Calculated properties

At the DFT-PBE level, the Hf3NbC4 (11-20) surface in R-3m (4.9-Å-thick slab) shows a surface formation energy of 3.54 J/m^2.
At the DFT-PBE level, the (100) surface of Bi2O2Se in I4/mmm (5.8 Å film) shows a surface formation energy of 0.75 J/m^2.
At the DFT-PBE level, the Sc2Se3 (010) surface in Pnma (7.6-Å-thick slab) shows a surface formation energy of 0.26 J/m^2.
According to DFT-PBEsol, the In2GaAs3 (11-20) surface in P3m1 (8.4-Å-thick slab) has a surface formation energy of 0.54 J/m^2.